Simulation summary

Calculations on P_O in alpha-quartz silicon(IV) oxide (charge +1, spin 1, about C1 symmetry, nucleus: O with 2 Si at 1.60 to 1.63 Å, 3.02 Å from the atom with the most spin) with HSE06 hybrid DFT (remark: the ground state is unsure) yield a net p spin on the atom (in its PAW sphere) of 0.028 electrons.